Si(111), with one H on each top Si atom, etch step (*Si)SiH2Cl + HF(g) + H2O(g) → *SiH + H2O(g) + SiH2ClF(g) (HF breaking the last Si-Si back bond, with H2O as the proton's relay), 1.15 nm² cell; HSE06-D3(BJ)//r2SCAN+rVV10 (remark: r2SCAN+rVV10 missed its lab check on barriers); ΔE‡ relative to the adsorbed reactants: 1.17 eV; transition state energy ETS referenced to the free reactants: 0.48 eV; backward activation energy Ea,b (adsorbed products as reference): 1.75 eV; maximum energy increase from any state to any later state along the reaction path, counting desorption: 1.19 eV